Q: What does HSE06-D3//r²SCAN+rVV10 give for C2H2 adsorbed on silicon (100)-(2×1) terminated with one H per dimer atom (coverage 0.85 per nm², reacted: 2 of its C on 1 Si, inserted into a surface bond, and in the surface 1 Si-Si bond opened) (remark: not checked against measurements; other products may be lower)?
A: The energy of reactive adsorption from the gas phase, negative for exothermic adsorption is -2.23 eV.

Q: What does rev-vdW-DF2//r²SCAN+rVV10 give for 3-hexyne adsorbed on amorphous SiO2 with 4.1 Si-CH3 per nm² (coverage 0.69 per nm², reacted: C7H13 (with CH3 from the surface, on Si)) (remark: not checked against measurements; one small patch, and a learned potential made the glass; other products may be lower)?
A: The energy of reactive adsorption from the gas phase, negative for exothermic adsorption is -1.52 eV.

Task: estimate the rev-vdW-DF2//r²SCAN+rVV10 result for SiF4* on m-HfO2(001) fluorinated with 7.6 bridging F per nm² (coverage 0.95 per nm², reacted: split into SiF3 (on Hf and O) and F (on Hf), 1 Si-F bond opened) (remark: not checked against measurements; one of several forms of this termination; the surface is metastable, as it has a lower form; other products may be lower).
Answer: energy of reactive adsorption from the gas phase, negative for exothermic adsorption -1.21 eV